Computed values

Task: estimate the SevenNet-l3i5 (machine-learned potential) result for a neutral In vacancy in Ac3In (space group P6_3/mmc) (Ac-rich case, periodic cell with 24 atoms).
Answer: formation energy 0.68 eV